Computed values

Within PW6B95-D3(BJ) on a saddle from the learned potential OrbMol-v2, the gas-phase abstraction Pt(MeCp)(CH3)3 + Br → Pt(MeCp)(CH2)(CH3)2 + HBr (remark: not checked against measurements; DFT didn't confirm this saddle) is found to have a TS electronic energy relative to isolated reactants (doublet surface) of -3.5 kJ/mol.
A surface Zn atom (bonded to 4 O; 1.3 Å below the adsorbate-free surface's top heavy atom; one of 2 alike) beside intact adsorbed AlCl3 on hydroxyl-terminated wurtzite ZnO(0001) with bridging OH at a surface density of 5.6 nm⁻² (coverage 0.92 per nm²) was studied in r2SCAN ΔSCF on r2SCAN+rVV10 geometries (remark: its lab check passed, but had no case like this; the slab has an unscreened polarization field; partly dissociated, with a bond stretched by over 18%; the slab's own field lowers the top's lines by roughly 0.2 eV against the substrate's; at best metastable, as a reacted form is lower; a bond of the surface opens), where its Zn 2p3/2 core-level shift with respect to the substrate line equals 0.62 eV and its ΔBE_initial(Zn 2p3/2) vs. substrate peak equals 0.39 eV.
A defect pair of a Ca-for-Ga substitution and a Zr-for-Ga substitution in β-Ga2O3 (charge +1, spin 1/2, on the Ga site with 6 O at a mean 2.00 Å and the Ga site with 6 O at a mean 2.00 Å, about C1 symmetry, nucleus: O with 3 Ga at 1.86 to 1.95 Å, 2.74 Å from the atom with the most spin) was studied in hybrid DFT (HSE06), where its principal component of A(¹⁷O) with the smallest absolute value equals -0.79 MHz, its oxygen-17 hyperfine interaction tensor eigenvalue with the middle absolute value equals -1.12 MHz, its ¹⁷O principal hyperfine coupling constant (largest in magnitude) equals -24.8 MHz and its core-polarisation term of the isotropic ¹⁷O HFCC equals 6.37 MHz.
Within PBEsol on r2SCAN geometries, the recoil ejection of Cl from the surface of initially bare Al(111), then modified (added Cl: 14.5 per nm²) (kick along the outward normal to the Cl atom, which has 1 Cl-Al bond to the surface and is outermost, 0.83 nm² cell at 0 K) (remark: the same calculation in r2SCAN missed its lab check on differences between elements' cohesive energies) is found to have a vertical dissociation energy for removing a neutral chlorine atom at fixed geometry of 5.10 eV.
an adsorbed Al monomer on Ru(0001) stretched biaxially by 3% was studied in RPBE (remark: not checked against measurements), where its lowest hopping diffusion barrier equals 0.212 eV.
rocksalt-structured GaN with 12.5% of its cation sites taken by Mg and 12.5% by Sn (stress-free, one quasi-random Ga36Mg6Sn6N48 cell) was studied in DFT (LDA) (remark: not checked against measurements), where its a-axis length equals 4.251 Å.
A defect pair of a Li-for-Mg substitution and a N-for-O substitution in MgO (charge -1, spin 1/2, about C4v symmetry, nucleus: Mg with 5 O at 2.08 to 2.15 Å and 1 N at 2.10 Å, 2.1 Å from the atom with the most spin, mean of 4 alike) was studied in r2SCAN on HSE06 geometries (remark: the isotropic part lacks core polarization), where its isotropic HFCC of magnesium-25 equals 3.76 MHz and its anisotropic ²⁵Mg hyperfine coupling constant b (A∥ = a + 2b) equals -0.15 MHz.
a short-circuited Ir(111)/wurtzite Al0.67Sc0.33N(0001)/Ir(111) capacitor (8 cation planes thick, ordered alloy with zigzag chains of the rarer cation, fcc Ir strained to fit the film, abrupt single-domain model, polarized from bottom to top, with one N moved from the film's outermost layer into the electrode at the bottom interface, one per 55 Å², neutral cell, planes counted from the interface that the polarization points away from) was studied in r2SCAN+rVV10 (remark: not checked against measurements), where its defect-induced band shift in cation layer 7 with respect to the Fermi level equals -0.02 eV and its defect-induced band shift in cation layer 8 with respect to the Fermi level equals 0.00 eV.